Simulation summary

CdS(110) [F-43m] with a CsS(101) [Immm] overlayer by r²SCAN+rVV10 -> separation work 0.528 J/m², shortest film–substrate distance 2.62 Å, interface dipole Δ -3.08 eV
MgF2(110) [P42/mnm] with a Si3N4(11-20) [P63/m] overlayer by r²SCAN+rVV10 -> separation work 1.54 J/m², shortest film–substrate distance 1.71 Å, interface dipole Δ 0.580 eV